| compound | system | theory | remark | result |
|---|---|---|---|---|
| antiparallel bilayer of Bi2Te3 midway between AbCaB CbAcB and AbCaB AcBaC stacking | stacking notation starts at the bottom, capitals mark anions | HSE06-D3(BJ) on r2SCAN+rVV10 geometries | not checked against measurements; sensitive to the layer spacing, which this method didn't relax | energy relative to AbCaB CbAcB stacking 53.61 meV per unit cell |
| antiparallel bilayer of Bi2Se3 in AbCaB BaCbA stacking | stacking notation starts at the bottom, capitals mark anions | rev-vdW-DF2 | not checked against measurements; sensitive to the choice of valence shells | energy relative to AbCaB CbAcB stacking 124.08 meV per unit cell; d_int (distance between the layers' facing atomic planes) 3.626 Å |